First-principles data

Sr2Ir (Fm-3m), (110) surface by r2SCAN meta-GGA → workfunction 2.48 eV
cubic Sc6Al2O(311) (Fm-3m, no. 225) by r2SCAN meta-GGA → workfunction 3.31 eV
orthorhombic Hf4SiN2(130) (Cmcm, no. 63) by r2SCAN meta-GGA → workfunction 3.62 eV
cubic ScW2(311) (Fd-3m, no. 227) by r2SCAN meta-GGA → workfunction 3.80 eV
orthorhombic Hf2AlGe3(100) (Amm2, no. 38) by r2SCAN meta-GGA → workfunction 4.36 eV
rhombohedral Y2Ni3Ir(10-11) (R-3m, no. 166), nonmagnetic calculation by DFT (PBEsol) → workfunction 3.19 eV
tetragonal Ir5Pt4(211) (I4/mmm, no. 139) by r2SCAN meta-GGA → workfunction 5.17 eV
PdIrO4 (P2/m), (10-1) surface by r2SCAN meta-GGA → workfunction 6.85 eV